Computed values

Q: What does DFT-PBEsol give for Al2PbS4 [I422, no. 97]?
A: The effective mass of electrons is 0.27 mₑ.

Q: What does vdW-DF3-opt2 give for Al3GaO4 [C2] (-1% biaxial strain in the (001) plane) (remark: doubtful)?
A: The effective mass of electrons is 0.92 mₑ.

Task: estimate the HSE06+D3(BJ) result for C2H6S2 [P212121, no. 19] (+3% shear strain between [100] and [010]).
Answer: effective mass of electrons 1.59 mₑ

Q: What does MS-B86bl give for arsenic selenide [C2/m, no. 12]?
A: The effective mass of electrons is 0.15 mₑ.
Measurements on As2Se3 (phase not stated) find an electron mass of 0.36 m_e.

Q: What does DFT-PBEsol give for Mg2TaN3 [C2/m]?
A: The effective mass of electrons is 0.38 mₑ.

Q: What does DFT-PBEsol give for CsBi4Te6 [C2/m] (+2% biaxial strain in the (100) plane)?
A: The effective mass of electrons is 0.17 mₑ.

Task: estimate the DFT (r2SCAN) result for β-cristobalite silica [I-42d, no. 122] (+2.4% biaxial strain in the (100) plane).
Answer: effective mass of electrons 0.57 mₑ
Experimentally, SiO2 (amorphous) has an electron mass of 0.5 m_e (film, tunnelling effective mass, thermally grown thin oxide, Fowler-Nordheim tunnelling).

Q: What does hybrid DFT (HSE06) give for AuIrS4 [P2/m, no. 10] (+0.75% biaxial strain in the (001) plane)?
A: The effective mass of electrons is 0.49 mₑ.

Q: What does r2SCAN+D3(BJ) give for Bi2OTe2 [P4/nmm, no. 129] (at 2 GPa)?
A: The effective mass of electrons is 0.21 mₑ.

Q: What does DFT-PBEsol give for MgZnO2 [Pmmn]?
A: The effective mass of electrons is 0.27 mₑ.

Task: estimate the DFT (r2SCAN) result for Mg4SSe2Te [Aem2, no. 39].
Answer: effective mass of electrons 0.26 mₑ

Task: estimate the DFT (r2SCAN) result for Al6NP3As2 [Pm, no. 6].
Answer: effective mass of electrons 0.22 mₑ

Task: estimate the DFT (r2SCAN) result for CdYAsO [P4/nmm, no. 129] (on the lattice of YZnAsO).
Answer: effective mass of electrons 0.94 mₑ

Task: estimate the DFT-PBEsol result for Pd4SrBa3Te4 [C2, no. 5] (remark: doubtful: the gap is so narrow that the bands may be inverted).
Answer: effective mass of electrons 0.16 mₑ

Task: estimate the hybrid DFT (HSE06) result for R-niobium(V) oxide.
Answer: effective mass of electrons 0.63 mₑ
Experiment gives Nb2O5 (α) an electron mass of 4 m_e (oxygen-deficient, n-type, Seebeck effect).

Task: estimate the DFT-PBEsol result for bismuth niobate [Cmc21, no. 36] (-1% uniaxial strain along [100]) (remark: doubtful).
Answer: effective mass of electrons 0.77 mₑ